Simulation summary

YS2 [C2/m]
functional: DFT-r2SCAN
total magnetic moment per atom: 0.0 μB/atom

Na3BiO4 [P2/c]
functional: DFT-HSE06
enthalpy of formation: -1.3 eV per atom
lab value: formation enthalpy -288 kcal/mol (298 K)

AgAl2Sc(221) slab [P4/mmm, #123]
functional: DFT-r2SCAN
E_vac − EF: 3.9 eV

AsO5P [P2_12_12_1, #19]
functional: TASK
computed TASK lowest direct band gap minus fundamental band gap: 0.03 eV